First-principles data

trigonal Ba3Ga2ZrO8 (barium gallium zirconium oxide) (P-3m1) by DFT (r2SCAN) => mean Bader charge (Ba) 1.58 e, mean Bader charge (Ga) 1.87 e, mean Bader charge (Zr) 2.65 e, mean Bader charge (O) -1.39 e
tetragonal TaKFr2Po4 (I-42m) by r2SCAN+rVV10 => mean Bader charge (Fr) 0.74 e, mean Bader charge (K) 0.80 e, mean Bader charge (Ta) 1.31 e, mean Bader charge (Po) -0.90 e